Computed values

- BaGaGeH [P3m1], (112̄0)-oriented surface, 8.6 Å thick: r²SCAN+D3(BJ) conduction band minimum below the vacuum level 3.00 eV
- TlIO₄ [I4₁/a], (0 0 1)-oriented surface, 12.6 Å thick: DFT-r2SCAN conduction band minimum below the vacuum level 5.07 eV
- CsYHgSe3 [Cmcm], (110) surface, 8.1 Å film: DFT-HSE06 conduction band minimum below the vacuum level 2.61 eV
- Al₂BP₂As [P3m1], (112̄0)-oriented surface, 3.7 Å thick: DFT (LDA) conduction band minimum below the vacuum level 4.18 eV
- CsGaBr₄ [Pnma], (1 0 0)-oriented surface, 12.2 Å thick: AM05 conduction band minimum below the vacuum level 3.23 eV
- W₂S₃Te [C2/m], atomically thin sheet, 4-layer: rVV10 conduction band minimum below the vacuum level 3.69 eV
- Al₆PAs₅ [C2], (1 0 0)-oriented surface, 12.0 Å thick: r²SCAN+D3(BJ) conduction band minimum below the vacuum level 4.28 eV
- Mg₃MoN₄ [C2/m], (1 1 0)-oriented surface, 11.2 Å thick: DFT-HSE06 conduction band minimum below the vacuum level 2.34 eV
- Hg₂ZnTe₃ [P3m1], (112̄0)-oriented surface, 4.5 Å thick: DFT-HSE06 conduction band minimum below the vacuum level 3.35 eV
- ZnAs₂ [P4₃2₁2], (0 0 1)-oriented surface, 19.3 Å thick: DFT-PBEsol conduction band minimum below the vacuum level 3.69 eV
- AgCd₂AlSe₄ [I4̄2m], (1 0 0)-oriented surface, 12.0 Å thick: r²SCAN+D3(BJ)-ATM conduction band minimum below the vacuum level 4.85 eV
- LiBeN [P21/c], (001) surface, 11.8 Å film: DFT-HSE06 conduction band minimum below the vacuum level 3.04 eV
- KCO₂H [Cmcm], (1 0 0)-oriented surface, 5.8 Å thick: HLE17 conduction band minimum below the vacuum level 3.17 eV
- Cs₂GeBr₆ [Fm3̄m], (1 1 1)-oriented surface, 12.3 Å thick: DFT (LDA) conduction band minimum below the vacuum level 5.11 eV
- SrCaMgAsSb [Cmc21], (100) surface, 6.7 Å film: BLYP conduction band minimum below the vacuum level 2.68 eV
- Sr₂HgAsSb [Cmc2₁], (1 0 0)-oriented surface, 6.9 Å thick: sX-LDA conduction band minimum below the vacuum level 3.23 eV
- In₂MnZr₂Se₆ [C2/m], (0 1 0)-oriented surface, 11.3 Å thick: DFT-PBEsol conduction band minimum below the vacuum level 4.69 eV
- MgCuAs [P3m1], (112̄0)-oriented surface, 4.1 Å thick: r²SCAN+D3(BJ)-ATM conduction band minimum below the vacuum level 3.84 eV
- Bi₂In₂Sb₂Te₉, atomically thin sheet: vdW-DF-cx conduction band minimum below the vacuum level 4.71 eV
- BaH₄O₂Br₂ [C2/c], (0 0 1)-oriented surface, 3.8 Å thick: r²SCAN+D3(BJ)-ATM conduction band minimum below the vacuum level 1.56 eV
- Tl₅Br₄I [I4/mmm], (1 1 0)-oriented surface, 6.6 Å thick: DFT-r2SCAN conduction band minimum below the vacuum level 2.27 eV
- CaAuSb [P6₃mc], (112̄0)-oriented surface, 4.6 Å thick: DFT-PBEsol conduction band minimum below the vacuum level 3.40 eV
- Cd2OS [Cm], (010) surface, 7.7 Å film: DFT-HSE06 conduction band minimum below the vacuum level 4.26 eV
- BiSF [P3m1], sheet, 3 layers: r²SCAN+D3(BJ) (remark: doubtful) conduction band minimum below the vacuum level 6.92 eV